B impurity at the (202̄1) symmetric tilt boundary with [12̄10] tilt axis in hexagonal close-packed Ru, solute coverage of one atom per 0.72 nm² by DFT-PBEsol (remark: only its sign in r2SCAN was checked against measurements) => ΔW_sep per solute atom (Rice-Wang), as-cleaved solute site, negative for embrittlement 0.29 eV
Ni at the Σ5 (310)[001] symmetric tilt grain boundary in fcc Ag, one solute atom per 1.07 nm² by RPBE (remark: only its sign in r2SCAN was checked against measurements) => Rice-Wang embrittlement energy per solute atom, signed negative for embrittlers and positive for cohesion enhancers, solute at its lowest-energy site on either fracture surface 0.21 eV
ruthenium substituted for aluminum at the (112)[11̄0] symmetrical tilt grain boundary in theta-CuAl₂, solute coverage of one atom per 0.83 nm² by DFT-PBEsol (remark: not checked against measurements; a lower, rearranged form isn't counted; the fracture surfaces are metastable) => ΔW_sep per solute atom (Rice-Wang), as-cleaved solute site, negative for embrittlement 1.21 eV
Cu at the coincidence interface of Rh(111) with N-terminated TiN(111), one solute atom per 1.00 nm², matched at 16:13 surface cells, rotated by 13.9°, TiN strained by -0.4% and -0.4% by RPBE (remark: the same calculation in r2SCAN missed its lab check; an idealized interface, with no sites tried inside the TiN) => Rice-Wang change in work of separation per solute atom, solute on the Rh fracture surface (negative if embrittling) 0.06 eV
H solute at the Σ9(221)[11̄0] STGB in fcc Rh, solute coverage of one atom per 0.87 nm² by RPBE (remark: only its sign in r2SCAN was checked against measurements) => Rice-Wang embrittlement energy per solute atom, signed negative for embrittlers and positive for cohesion enhancers, solute at its lowest-energy site on either fracture surface -0.50 eV
Al at the coincidence interface of Ru(0001) with β-Si₃N₄(0001), 1.58 nm² of interface per solute atom, surface cell ratio 25:3, relative rotation 30°, residual Si₃N₄ strain 2.6% / 2.6% by DFT-PBEsol (remark: the same calculation in r2SCAN missed its lab check; an idealized interface, with no sites tried inside the Si3N4) => Rice-Wang change in work of separation per solute atom, solute on the Ru fracture surface (negative if embrittling) -0.24 eV
NiAl (CsCl prototype), Σ5 (210)[001] symmetric tilt GB, P on Ni site, solute coverage of one atom per 0.73 nm² by DFT-PBEsol (remark: not checked against measurements) => Rice-Wang embrittlement energy per solute atom, signed negative for embrittlers and positive for cohesion enhancers, solute at its lowest-energy site on either fracture surface -2.03 eV
Nb at the coincidence interface of Mo(110) with β-Si3N4(0001), one solute atom per 1.05 nm², matched at 15:2 surface cells, rotated by 19.5°, Si3N4 strained by 3.6% and 1.5% by RPBE (remark: the same calculation in r2SCAN missed its lab check; an idealized interface, with no sites tried inside the Si3N4) => Rice-Wang change in work of separation per solute atom, solute on the Mo fracture surface (negative if embrittling) 0.39 eV
Zn at the coincidence interface of Cu(111) with β-Si3N4(0001), one solute atom per 0.50 nm², matched at 9:1 surface cells, rotated by 0°, Si3N4 strained by -0.3% and -0.3% by DFT-PBEsol (remark: the same calculation in r2SCAN missed its lab check; an idealized interface, with no sites tried inside the Si3N4; the conductor would break within itself first; the fracture surfaces are metastable) => Rice-Wang change in work of separation per solute atom, solute on the Cu fracture surface (negative if embrittling) -0.22 eV
ruthenium at the Σ5 (001) twist grain boundary in body-centered cubic molybdenum, solute coverage of one atom per 0.99 nm² by DFT-PBEsol (remark: only its sign in r2SCAN was checked against measurements) => ΔW_sep per solute atom (Rice-Wang), as-cleaved solute site, negative for embrittlement 0.38 eV
N solute atom at the [001] symmetric tilt Σ5 (310) grain boundary in face-centred cubic Cu, solute coverage of one atom per 0.81 nm² by DFT-PBEsol (remark: only its sign in r2SCAN was checked against measurements) => Rice-Wang embrittlement energy per solute atom, signed negative for embrittlers and positive for cohesion enhancers, solute at its lowest-energy site on either fracture surface -0.58 eV
IrAl (CsCl prototype), Σ5 (310)[001] symmetric tilt GB, Cl on Ir site, solute coverage of one atom per 0.85 nm² by RPBE (remark: not checked against measurements) => ΔW_sep per solute atom (Rice-Wang), as-cleaved solute site, negative for embrittlement -3.75 eV